Computed values

crystal, symmetry, case, theory, remark, result
cubic RhNi₇, Fm3̄m, -, r2SCAN+rVV10, -, volume 10.9 Å³/atom
tetragonal NiZn₃, I4/mmm, cell parameters taken from NiAu₃, revTPSS, "doubtful: the average over energy may be far from the value at the Fermi level itself, and can even change the other way", density of states within about 0.2 eV of the Fermi level 0.424 states/eV per atom
Mg2Cd3SeTe4, Cm, -, r2SCAN, -, mean electron effective mass 0.15 m_e
rhombohedral In₂Tl₂Al₃Sb₇, R3m, -, r2SCAN, -, lattice constant a 4.542 Å; lattice constant c 78.22 Å; density 5.601 g/cm³; mean distance to the nearest neighbour 2.756 Å
LiAgAl2Sn2Se8, Imm2, +1.5% uniaxial strain along [001], PBEsol, -, calculated smallest direct gap 0.210 eV
triclinic C₈H₇ClO₂Ru, P1̄, -, r2SCAN+D3(BJ), doubtful, hole mass (harmonic mean over directions) 8.059 m_e
monoclinic Co₂In, C2/m, -, PBEsol+SOC, -, net magnetic moment 0.93 μB/atom
triclinic C₄H₄GaI₃N₂, P1̄, "(001) biaxial strain, ε = +0.8%", HSE06+D3(BJ), -, calculated band gap 3.33 eV
monoclinic Ca₃V₂O₈, C2/m, -0.75% [010] uniaxial strain, r2SCAN, -, volume 12.9 Å³/atom
orthorhombic NiAg, Pmma, -, MACE-MPA-0 (machine-learned potential), -, volume 14.5 Å³/atom
rhombohedral CsClF₆, R3̄, -, PBEsol+D3, -, formation energy -1.45 eV/atom
β-Mn₂V₂O₇, -, "(001) biaxial strain, ε = -2.4%", r2SCAN, without LO-TO splitting, highest zone-center phonon frequency 811 cm-1
tetragonal La₅CoSn, P4/mmm, "(001) biaxial strain, ε = -3.6%", r2SCAN-L, doubtful, density of states within about 0.2 eV of the Fermi level 1.174 states/eV per atom
trigonal TeAsBr, P3m1, -, TASK, -, hole mass (harmonic mean over directions) 0.818 m_e
orthorhombic YCu₂BiO₂Se₂, Cmm2, P4mm ordered phase, M11, -, calculated band gap 6.35 eV
Mg3Y4Sn, R-3m, -2.4% uniaxial strain along [11-20], WC, -, density of states within about 0.2 eV of the Fermi level 0.800 states/eV per atom